Simulation summary

compound, symmetry, system, functional, density of states within about 0.4 eV of the Fermi energy [states/eV per atom]
VAl2, Fddd, "point defect Zn_Al (next to 8 Al and 4 V), 1-in-32 replacement", r²SCAN, 0.582